{"formula": "decomposition of adsorbed SiI2N(C(CH3)(NCH3))(CH3) to adsorbed N,N'-dimethylacetamidinate and adsorbed SiI2 over the Ni/Si-terminated (111) surface of NiSi", "case": "Me-amd: N,N'-dimethylacetamidinate", "xc": "r2SCAN+rVV10//rev-vdW-DF2", "remark": "not checked against measurements; the surface itself rearranges; a bond is so stretched that an adsorbate may be little more than its pieces", "reaction energy with each species adsorbed separately [eV]": -0.67}